First-principles data

## O vacancy with added NH near the a-HfO2/a-In2O3 interface, distance from interface 1 into the amorphous In2O3: 6.5 Å
HSE results
remark: one site in one model; the passivant doesn't stay bonded at the defect; this method missed its lab check
A_iso(14N) of the atom with the highest spin population, q = +1: 28.2 MHz

## aqueous reaction H2O + H4O4Si2 (SMILES O[Si]1(O)O[SiH2]O1) → Si(OH)3(OSiH2OH), in pure water, 1 M undissociated molecules, continuum solvation only
r2SCAN-D4/SMD//B3LYP-D4 results
remark: checked against only a few measurements
ΔG_rxn at 25 °C: -86.9 kJ mol⁻¹

## process that consumes IrH(CO)4(g) and 2 O2(g) and evolves 4 CO2(g) and 1/2 H2(g) per atom of solid iridium deposited
r2SCAN+rVV10//rev-vdW-DF2 results
remark: this method missed its lab check, putting depositions too far uphill
E_elec(products) − E_elec(reactants): -10.13 eV
free energy of reaction, ΔGr, at 200 °C and a partial pressure of 1 bar for each gas: -10.54 eV
free energy of reaction, ΔGr, at 300 °C and a partial pressure of 1 bar for each gas: -10.65 eV
free energy of reaction, ΔGr, at 400 °C and a partial pressure of 1 bar for each gas: -10.75 eV

## low-k organosilicate glass (SiCOH) with a 1:1 CH3:Si ratio (Si22C22O33H66 supercell), one CH4 molecule, diffusion bottleneck in a single cell, its center 2.01 Å from the closest atom of the guest-free glass, closest contact d(H···H) = 2.11 Å
r2SCAN+rVV10 results
remark: not checked against measurements; the glass is a bond-switching model; what the saddle joins is unconfirmed; a lower path may be missing; the top is approximate, as no saddle converged
permeation energy barrier ΔE_perm (top of the easiest pathway through the glass, with the free gas as zero): 0.06 eV
migration barrier from the lowest-energy site to the highest saddle point on the most favorable path through the glass: 0.30 eV
zero-point vibrational energy correction to the permeation barrier height: 0.06 eV

## (11-20)-oriented α-AlF3, reaction Al* + CO(g) → Al(CO)* at a top Al atom (originally bonded to 5 F), surface unit cell of 1.39 nm²
rev-vdW-DF2//r2SCAN+rVV10 results
remark: not checked against measurements
ΔE_rxn for the ligand-uptake step: -0.75 eV

## Al(CH3CH(CH3)O)Cl2* on Al-terminated Al3Ti(110)
r2SCAN+rVV10//rev-vdW-DF2 results
remark: the same calculation in rev-vdW-DF2 missed its lab check on binding energies
adsorption Gibbs free energy ΔG_ads(T, p) at T = 200 °C and p = 10 Pa, harmonic approximation: -1.40 eV
adsorption Gibbs free energy ΔG_ads(T, p) at T = 300 °C and p = 10 Pa, harmonic approximation: -1.11 eV
adsorption Gibbs free energy ΔG_ads(T, p) at T = 400 °C and p = 10 Pa, harmonic approximation: -0.83 eV

## non-crystalline SiO2 with 4.1 surface OH groups per square nanometer, reaction O-H* + Hf(NEtMe)4 → O-Hf(NEtMe)3* + HNEtMe (with further changes of bonds; Hf(NEtMe)4 = tetrakis(ethylmethylamido)hafnium), surface cell area 1.45 nm², p = 10 Pa
transition-state theory on optB88-vdW//r2SCAN+rVV10 results
remark: r2SCAN+rVV10 missed its lab check on sticking probabilities; an upper limit; no saddle was found; one patch of a glass that a learned potential made; other bonds change too; the slab has a lower form
log10 of the net turnover frequency in s⁻¹ at 150 °C, neglecting competing reactions: 4.1
log10 of the net turnover frequency in s⁻¹ at 250 °C, neglecting competing reactions: 4.1
log10 of the net turnover frequency in s⁻¹ at 350 °C, neglecting competing reactions: 4.0
log10 of the net turnover frequency in s⁻¹ at 450 °C, neglecting competing reactions: 4.0

## C2H2 adsorbate on a distorted, bare cubic TaN(100) slab, 0.65 intact molecules per nm²
rev-vdW-DF2 results
remark: the thin slab distorts; the surface is metastable, as it has a lower form; a bond of the surface opens
shortest C-Ta bond length between adsorbate and surface: 2.17 angstrom

## amorphous SiC:H with a hydrogen content of 42 at.% (simulation cell Si40C44H60), reaction Si-C + NH3 → Si-NH2 + H-C of one molecule with one Si-C bond, at a representative 1.9 Å Si–C bond, with the attacked Si coordinated by 4 C, and the leaving C by 2 H and 2 Si at 106°, 108° and 109° to that bond
r2SCAN on r2SCAN+rVV10 geometries results
remark: barely checked against measurements; the glass is a bond-switching model; probably about 0.2 eV too low, to judge by coupled cluster on molecules
TS energy (relative to the isolated molecule and bare glass): 3.91 eV
Ea (from the molecule's lowest state next to the bond): 3.67 eV

## amorphous In-Ga-Zn oxide (In:Ga:Zn = 3:2:1), O atom (bonded to 2 In and 2 Ga at 1.87 to 2.39 Å), defect-free, quenched sample 1
r2SCAN with semicore states results
remark: such values missed their lab check; a learned potential made the glass
C_Q (e²qQ/h) of ¹⁷O: 2.50 MHz

## a-InGaZnO (In:Ga:Zn = 3:1:1), In atom (neighbours O at 2.04, 2.21, 2.21, 2.23 and 2.29 Å; H at 1.90 Å; nearest metal In at 3.02 Å; 1.9 Å from the defect) at an O vacancy holding one H (charge 0; as H on metal; the missing O was bonded to 3 In; nearest metals In at 1.9 Å, In at 2.1 Å, In at 2.5 Å, Zn at 2.6 Å and In at 3.6 Å)
HSE06 on r2SCAN geometries results
remark: not checked against measurements; a learned potential made the glass; this method's Ga and In couplings were 30 to 70% too small in two measured radicals; the isotropic part lacks core polarization; this form is never the stable one in HSE06
¹¹⁵In hyperfine tensor average (Axx + Ayy + Azz)/3: 156 MHz
principal hyperfine parameter Aii of ¹¹⁵In (smallest in magnitude): 145 MHz
¹¹⁵In HFCC (intermediate-magnitude principal component): 146 MHz
largest-magnitude principal value of the ¹¹⁵In hyperfine tensor: 178 MHz

## the aqueous cleavage of the Si-C bond of Si(OH)3-CH2SiH3 (a cluster model of SiC or SiCO) by two HF, 3 further explicit waters, etchant at 1 mol/L, its parts already together, a second alternative to the lowest path found, direct path with no adduct
ωB97M-V/C-PCM//B3LYP-D4 results
remark: this method missed its lab check
Gibbs free energy barrier at 25 °C (largest rise from the reactants or any preceding minimum): 175.1 kJ mol⁻¹